Computed values

hybrid DFT (HSE06) run on sapphire (aluminium oxide), Si_Al-Hᵢ associate, most stable configuration of each charge state (remark: the supercell may bias an open shell's anisotropy; not checked against measurements) finished: linear strain dependence of the formation energy under in-plane biaxial tension on (001), defect charge -1, Fermi level pinned at the valence band edge = -360 meV/%, strain sensitivity of the charged-state formation energy at the VBM, q = -1, uniaxial tensile stress along [100], signed per unit tensile strain = -126 meV/%
DFT (r2SCAN) run on monoclinic HfO2 (P21/c), C on O's site next to F on O's site, in its lowest form at each charge (remark: the supercell may bias an open shell's anisotropy; not checked against measurements) finished: linear strain dependence of the formation energy under in-plane biaxial tension on (001), defect charge +2, Fermi level pinned at the valence band edge = -69 meV/%, strain sensitivity of the charged-state formation energy at the VBM, q = +2, uniaxial tensile stress along [100], signed per unit tensile strain = 18 meV/%
hybrid DFT (HSE06) run on InGaZnO4 (P2/m), Ga on Zn's site next to N on O's site, with its cations ordered, in its lowest form at each charge (remark: the supercell may bias an open shell's anisotropy; not checked against measurements) finished: linear strain dependence of the formation energy under in-plane biaxial tension on (001), defect charge +1, Fermi level pinned at the valence band edge = 98 meV/%, strain sensitivity of the charged-state formation energy at the VBM, q = +1, uniaxial tensile stress along [100], signed per unit tensile strain = 29 meV/%
DFT (r2SCAN) run on beta-silicon nitride, O_N-Oᵢ associate, most stable configuration of each charge state (remark: the supercell may bias an open shell's anisotropy; not checked against measurements) finished: rate of change of formation energy with (001) in-plane biaxial tensile strain at charge 0 = -145 meV/%, lowest slope of formation energy vs. tensile strain among defect orientations, uniaxial stress along [100], charge 0 = -58 meV/%, rate of change of the formation energy with uniaxial-stress tensile strain along [100], q = 0, highest value over orientations = -33 meV/%
DFT (r2SCAN) run on β-Ga2O3 (C2/m), F on O's site next to a vacancy of Ga, in its lowest form at each charge (remark: the supercell may bias an open shell's anisotropy; not checked against measurements) finished: linear strain dependence of the formation energy under in-plane biaxial tension on (001), defect charge -1, Fermi level pinned at the valence band edge = 153 meV/%, strain sensitivity of the charged-state formation energy at the VBM, q = -1, uniaxial tensile stress along [100], signed per unit tensile strain = -5 meV/%
hybrid DFT (HSE06) run on HfZrO₄ (HZO) (Pc, No. 7), Al_Hf-v_O associate, ordered alloy, lowest-energy configuration for each charge state (remark: the supercell may bias an open shell's anisotropy; not checked against measurements) finished: rate of change of formation energy with (001) in-plane biaxial tensile strain at charge 0 = 75 meV/%, dE_f/dε (uniaxial stress ∥ [100], tensile ε > 0, q = 0) = 5 meV/%